HfTa2WSi2 (Fmm2) by SCAN+rVV10 -> density of states within about 0.4 eV of the Fermi level 0.564 states/eV per atom
TiMo2NbSe8 (Pmm2), V_Se^0 defect (next to 2 Mo and 1 Ti), 24-atom host supercell by rVV10 -> density of states within about 0.4 eV of the Fermi level 0.557 states/eV per atom
Fe3Co7Pd2 (Pmmm) by DFT-PBEsol -> density of states within about 0.4 eV of the Fermi level 0.969 states/eV per atom, spin polarisation near the Fermi level -51.61 %, largest spin moment on one atom 2.736 μB
Ta4MoSe10 (Cm) by rev-vdW-DF2 -> density of states within about 0.4 eV of the Fermi level 0.548 states/eV per atom
TiRhCu4 (F-43m), Hf_Ti defect, sublattice concentration 1/4 by HISS -> density of states within about 0.4 eV of the Fermi level 0.491 states/eV per atom
Sr3CuSn3 (P-1) by optPBE-vdW -> density of states within about 0.4 eV of the Fermi level 0.365 states/eV per atom
Ag5Al7 (Pm) by DFT-PBEsol -> density of states within about 0.4 eV of the Fermi level 0.273 states/eV per atom
Ti2Ge (P4/nmm), V_Ti^0 defect (8-fold site), 24-atom host supercell by DFT (LDA) -> density of states within about 0.4 eV of the Fermi level 0.949 states/eV per atom
BaAuIn3 (I4mm) by BEEF-vdW -> density of states within about 0.4 eV of the Fermi level 0.431 states/eV per atom
SrPt4Ga2Al (R-3m), Na_Sr defect, sublattice concentration 1/4 by HSE12s -> density of states within about 0.4 eV of the Fermi level 0.308 states/eV per atom
YRuRh2C (Cmmm) by DFT-PBEsol -> density of states within about 0.4 eV of the Fermi level 0.534 states/eV per atom
Y6RhTe2 (P31m), Te_i^0 defect, 27-atom host supercell by TASK -> density of states within about 0.4 eV of the Fermi level 0.639 states/eV per atom
Rh2InP (Pmmn), V_Rh^0 defect, 32-atom host supercell by DFT-r2SCAN -> density of states within about 0.4 eV of the Fermi level 0.337 states/eV per atom
SrBiAs (Cmcm), neutral Bi vacancy, 30-atom cell by DFT-r2SCAN (remark: doubtful: the cells may differ in a second way, such as a distortion that only some of them made, so their differences needn't come from the stated change) -> density of states within about 0.4 eV of the Fermi level 0.363 states/eV per atom
Ca2Ag4ZnGa3 (C222), Ge_Ga defect (4-fold site), sublattice concentration 1/9 by DFT-PBEsol -> density of states within about 0.4 eV of the Fermi level 0.457 states/eV per atom
Pt5P2 (C2/c), Ni_Pt defect (site 3 of 3), dopant: Ni, 3.33% by DFT-PBEsol -> density of states within about 0.4 eV of the Fermi level 0.428 states/eV per atom
ordered CaIn0.5Ga0.5P (P4mm) by AM05 -> density of states within about 0.4 eV of the Fermi level 0.279 states/eV per atom
ZrMnPt2 (P4/mmm), neutral Pt vacancy, 32-atom cell by DFT-r2SCAN -> density of states within about 0.4 eV of the Fermi level 0.552 states/eV per atom, spin polarisation near the Fermi level -59.56 %, net spin moment of the cell 23.58 μB, largest spin moment on one atom 3.677 μB
Ir2GeB2 (I4/mmm) by DFT-r2SCAN -> density of states within about 0.4 eV of the Fermi level 0.347 states/eV per atom
Ti5V3C4 (Cm), v_V^0 defect (site 2 of 3), 36-atom host supercell by MS-B86bl -> density of states within about 0.4 eV of the Fermi level 0.738 states/eV per atom
Ti8In (I4/mmm) by WC -> density of states within about 0.4 eV of the Fermi level 1.300 states/eV per atom
ordered Ti2Sn0.5Si0.5N (P-6m2), Cl_N defect, sublattice concentration 1/8 by DFT-HSE06 -> density of states within about 0.4 eV of the Fermi level 0.490 states/eV per atom
CaCu4In (F-43m) by DFT-r2SCAN -> density of states within about 0.4 eV of the Fermi level 0.414 states/eV per atom
HfRh6Si4 (P-6m2), Ir_Rh defect (5-fold site), sublattice concentration 1/18 by DFT-r2SCAN -> density of states within about 0.4 eV of the Fermi level 0.382 states/eV per atom
Ba2IrCu (R3m) by MVS -> density of states within about 0.4 eV of the Fermi level 0.650 states/eV per atom
Sc2RhZn (Fm-3m) by DFT-PBEsol -> density of states within about 0.4 eV of the Fermi level 0.631 states/eV per atom
Ti4SnBiN2 (P-6m2), V_Ti^0 defect (site 1 of 2), 32-atom host supercell by DFT (LDA) -> density of states within about 0.4 eV of the Fermi level 0.629 states/eV per atom
SnTiNb2S8, V_S^0 defect (site 7 of 8) in a sheet, 36-atom host supercell by HISS -> density of states within about 0.4 eV of the Fermi level 0.130 states/eV per atom
Pu5Os3 (C2/c), La_Pu defect (6-fold site), sublattice concentration 1/20 by DFT-PBEsol -> density of states within about 0.4 eV of the Fermi level 2.750 states/eV per atom, spin polarisation near the Fermi level 75.55 %, net spin moment of the cell 92.23 μB, largest spin moment on one atom 4.572 μB
Ni3In7 (Im-3m), V_In^0 defect (4-fold site), 40-atom host supercell by BEEF-vdW -> density of states within about 0.4 eV of the Fermi level 0.382 states/eV per atom
W5Al2C3 (R-3m), Re substituting for W (site 3 of 3), 1 in 20 by DFT-HSE06 (remark: doubtful: the cells may differ in a second way, such as a distortion that only some of them made, so their differences needn't come from the stated change) -> density of states within about 0.4 eV of the Fermi level 0.418 states/eV per atom
LaYRu2Si2 (P4mm) by SCAN -> density of states within about 0.4 eV of the Fermi level 0.594 states/eV per atom